| crystal | space group | functional | result |
|---|---|---|---|
| Bi1 Sb3 Se4 Te2 | #160 | rVV10 | atomic volume 30.5 Å3/atom |
| Cd2 O3 Zn1 | #9 | r2SCAN | calculated bandgap 0.22 eV |